r²SCAN+U run on V3SrO7 (Pmmn, no. 59) finished: incompressibility = 53 GPa
r2SCAN meta-GGA run on rock-salt BaO (Fm-3m) finished: incompressibility = 76 GPa; vs measured: bulk modulus 68.5 GPa
r²SCAN+U run on V2Cs4O7 (C2/m, no. 12) finished: incompressibility = 30 GPa
r2SCAN meta-GGA run on SrMgO2 (Pnma) finished: incompressibility = 66 GPa